First-principles data

## VLa2CaO6 [No. 14]
r2SCAN+U results
V_zz(Ca): 1.64 ×10²¹ V/m²
quadrupole asymmetry parameter for calcium: 0.77
Ca quadrupolar coupling magnitude: 1.62 MHz
highest ν_NQR(Ca): 0.324 MHz
V_zz(La): -13.4 ×10²¹ V/m²
quadrupole asymmetry parameter for lanthanum: 0.40